First-principles data

Within r2SCAN+rVV10, cubic TiCs2Br6 (Fm-3m, cubic) is found to have a distance to the next valence band of 0.00 eV.
Within DFT-r2SCAN, β-NaFeO2-type InLiS2 is found to have a distance to the next valence band of 0.00 eV.
monoclinic AgYRaS3 (C2/m, monoclinic) was studied in r2SCAN+rVV10, where its distance to the next valence band equals 0.44 eV.
cubic Ca6Ge2NF (Fm-3m, cubic) was studied in DFT-r2SCAN, where its distance to the next valence band equals 0.00 eV.
orthorhombic HgCs3Br5 (Pnma, orthorhombic) was studied in r2SCAN+rVV10, where its distance to the next valence band equals 0.00 eV.
triclinic SbClF8 (P-1, triclinic) was studied in r2SCAN+rVV10, where its distance to the next valence band equals 0.00 eV.
Within DFT-r2SCAN, hexagonal Ir2Li3H9 (P6_3/mmc, hexagonal) is found to have a distance to the next valence band of 0.00 eV.
Within DFT-r2SCAN, rhombohedral ScAg3Cl6 (R-3, rhombohedral) is found to have a distance to the next valence band of 0.00 eV.
Within r2SCAN+rVV10, C14H10N4 (P21/c) is found to have a distance to the next valence band of 0.00 eV.
Within r2SCAN+rVV10, monoclinic C8H8O3 (Cc, monoclinic) is found to have a distance to the next valence band of 0.00 eV.
Within r2SCAN+rVV10, cubic AgFr2SbBr6 (Fm-3m, cubic) is found to have a distance to the next valence band of 1.06 eV.
Within DFT-r2SCAN, trigonal Nb2ZnRa3O9 (P-3m1, trigonal) is found to have a distance to the next valence band of 0.00 eV.
monoclinic C8H16CuIN4S2 (C2/c, monoclinic) was studied in r2SCAN+rVV10, where its distance to the next valence band equals 0.00 eV.
trigonal ErDyO2S (P3m1, trigonal) was studied in DFT-r2SCAN, where its distance to the next valence band equals 0.00 eV.
Within DFT-r2SCAN, trigonal Al2Bi2Cs2O7 (P-3m1, trigonal) is found to have a distance to the next valence band of 0.00 eV.
Within DFT-r2SCAN, trigonal RbPaP2O8 (P-3, trigonal) is found to have a distance to the next valence band of 0.00 eV.